Simulation summary

## MnP-type CrP (space group Pnma)
WC results
near-Fermi-level density of states (DOS, window half-width ≈ 0.2 eV): 0.878 states/eV per atom

## InAl3As4 (space group I4/mmm)
DFT-LDA results
near-Fermi-level density of states (DOS, window half-width ≈ 0.2 eV): 0.490 states/eV per atom

## HfN (space group P6₃/mmc)
DFT (PBE) results
near-Fermi-level density of states (DOS, window half-width ≈ 0.2 eV): 0.237 states/eV per atom
average vF: 7.342 10⁵ m/s

## B1 InN(1 1 0) surface, 9.8 Å film
DFT (PBEsol) results
near-Fermi-level density of states (DOS, window half-width ≈ 0.2 eV): 0.147 states/eV per atom

## LaB₆ (space group Pm3̄m)
DFT (PBEsol) results
near-Fermi-level density of states (DOS, window half-width ≈ 0.2 eV): 0.127 states/eV per atom

## NiCuAl₃ (space group P3m1)
DFT (PBE) results
near-Fermi-level density of states (DOS, window half-width ≈ 0.2 eV): 0.200 states/eV per atom

## AgFeAs (space group P4/nmm), (001) surface, 18.3 Å film
DFT (PBEsol) results
remark: doubtful
near-Fermi-level density of states (DOS, window half-width ≈ 0.2 eV): 0.494 states/eV per atom

## HfTiN(0 1 0) surface (space group Cmmm), 11.2 Å film
AM05 results
near-Fermi-level density of states (DOS, window half-width ≈ 0.2 eV): 0.837 states/eV per atom